Computed values

| crystal | space group | case | theory | computed HOMO-LUMO energy gap ΔE_HL [eV] | total spin magnetic moment of the cell [μ_B] | largest atomic spin magnetic moment [μ_B] |
|---|---|---|---|---|---|---|
| In₃GaS₄ | Pm | V_In⁰ (site 1 of 3), 32-atom supercell | HSE12s | 0.980 | 1 | 0.551 |